DFT results

With DFT-HSE06, we obtain for stannite Cu2CdSiTe4 in I-42m a calculated band gap of 1.28 eV.
With DFT-r2SCAN, we obtain for RhRu7 in P-6m2 a shear modulus of 192.1 GPa and a Young's modulus of 484 GPa.
Calculations on beta-Li2O4S with DFT-r2SCAN yield an energy of formation of -2.04 eV/atom. In experiments on it, the formation enthalpy is -2.07 eV/atom (298 K).
With DFT-r2SCAN, we obtain for La2Ni4GeP3 in P4mm a volume of 15.9 Å³/atom.